compound	symmetry	case	method	QE at 355 nm [%]
Sc3MoN4	I-43m	wavelength: 355, thickness: 2000, diameter: 80, bias: 5, gap: HSE06, bands: semilocal	a photodiode's simulation (drift-diffusion, with HSE06's gap and AMSET on r2SCAN's bands)	100
trigonal YSc2N3	P-3m1	-	a photodiode's simulation (drift-diffusion, with HSE06's gap and AMSET on r2SCAN's bands)	100
rock-salt ScN	Fm-3m	wavelength: 355, thickness: 2000, diameter: 80, bias: 5, gap: HSE06, bands: semilocal	a photodiode's simulation (drift-diffusion, with HSE06's gap and AMSET on r2SCAN's bands)	100